Simulation summary

1. monoclinic HfO2 (P2_1/c, monoclinic), H at an interstitial site paired with H at an interstitial site, spin magnetic moments of 1 and 0 μB in charge states +1 and 0, respectively, metastable in charge state +1: DD-r2SCAN (remark: one charge is never the lowest (negative U); from an extrapolated curve; such values missed their lab check) E_rel (q = +1, from the q = 0 geometry) 2.19 eV